4H-SiC, oxygen–oxygen defect pair (O_i–O_C), polytype 4H, defect charge 0, C position with 4-fold Si coordination at 1.89 Å / r²SCAN (remark: such values missed their lab check; the frozen core may make Si's shifts 10 to 20% too large) / Si 2p core-electron binding energy shift ΔCEBE referenced to defect-free bulk (initial-state model, mean of 4 atoms at a distance of 2.1 Å from the defect centre): 0.27 eV / initial-state Si 2p core-level binding energy shift relative to the pristine crystal for an atom 3.1 Å from the defect center: 0.21 eV / initial-state Si 2p core-level binding energy shift relative to the pristine crystal for an atom 3.6 Å from the defect center: 0.03 eV
Si, oxygen–fluorine defect pair (O_i–F_i), net charge +1 e / r²SCAN (remark: such values missed their lab check; one k-point can split like atoms by about 0.3 eV; the frozen core may make Si's shifts 10 to 20% too large) / initial-state ΔEB(Si 2p) w.r.t. perfect crystal (avg. of 2 atoms at r = 3.9 Å from defect center, lower-valued of 2 site types at this r): 0.08 eV / Si 2p BE(defective) − BE(pristine), initial state only, 2-atom mean for the higher-valued of 2 kinds of site at 3.9 Å from the defect centre: 0.39 eV / Si 2p core-electron binding energy shift ΔCEBE referenced to defect-free bulk (initial-state model, mean of 2 atoms at a distance of 4.1 Å from the defect centre): 0.35 eV / initial-state ΔEB(Si 2p), defective minus perfect crystal, for a single atom 4.3 Å from the defect centre (lower signed value of 2 site types there): 0.20 eV / Si 2p BE(defective) − BE(pristine), initial state only, 2-atom mean for the higher-valued of 2 kinds of site at 4.3 Å from the defect centre: 0.34 eV
beta-Si3N4 (P63/m), Sc on Si's site, charge -1 / r²SCAN (remark: such values missed their lab check; the frozen core may make Si's shifts 10 to 20% too large) / initial-state ΔEB(Si 2p) w.r.t. perfect crystal (avg. of 2 atoms at r = 3.0 Å from defect center, lower-valued of 2 site types at this r): -0.84 eV / Si 2p BE(defective) − BE(pristine), initial state only, single atom, higher-valued of 2 kinds of site at 3.0 Å from the defect centre: -0.72 eV / initial-state ΔEB(Si 2p), defective minus perfect crystal, for a single atom 3.1 Å from the defect centre (lower signed value of 2 site types there): -0.83 eV / Si 2p BE(defective) − BE(pristine), initial state only, 2-atom mean for the higher-valued of 2 kinds of site at 3.1 Å from the defect centre: -0.75 eV / Si 2p core-electron binding energy shift ΔCEBE referenced to defect-free bulk (initial-state model, mean of 2 atoms at a distance of 3.2 Å from the defect centre): -0.74 eV
alpha-quartz SiO2, oxygen–germanium defect pair (O_i–Ge_Si), net charge -2 e / r²SCAN (remark: such values missed their lab check; the frozen core may make Si's shifts 10 to 20% too large) / initial-state Si 2p core-level binding energy shift relative to the pristine crystal for an atom 1.2 Å from the defect center: -2.74 eV / initial-state Si 2p core-level binding energy shift relative to the pristine crystal for an atom 2.6 Å from the defect center: -2.16 eV / initial-state Si 2p core-level binding energy shift relative to the pristine crystal for an atom 3.3 Å from the defect center: -1.85 eV
zinc-blende SiGe (F-43m), Rh on Si's site, an ordered alloy, charge +1 / r²SCAN (remark: such values missed their lab check; one k-point can split like atoms by about 0.3 eV; the frozen core may make Si's shifts 10 to 20% too large) / Si 2p core-electron binding energy shift ΔCEBE referenced to defect-free bulk (initial-state model, mean of 11 atoms at a distance of 3.9 Å from the defect centre): 0.22 eV
Si2N2O (Cmc21), vacancy of O next to interstitial H, charge -1 / r²SCAN (remark: such values missed their lab check; the frozen core may make Si's shifts 10 to 20% too large) / initial-state Si 2p core-level binding energy shift relative to the pristine crystal for an atom 1.1 Å from the defect center: -1.30 eV / initial-state Si 2p core-level binding energy shift relative to the pristine crystal for an atom 1.9 Å from the defect center: -1.01 eV / initial-state Si 2p core-level binding energy shift relative to the pristine crystal for an atom 3.1 Å from the defect center: -0.67 eV / initial-state Si 2p core-level binding energy shift relative to the pristine crystal for an atom 3.4 Å from the defect center: -0.62 eV / initial-state Si 2p core-level binding energy shift relative to the pristine crystal for an atom 3.7 Å from the defect center: -0.80 eV / initial-state ΔEB(Si 2p), defective minus perfect crystal, for a single atom 3.9 Å from the defect centre (lower signed value of 2 site types there): -0.91 eV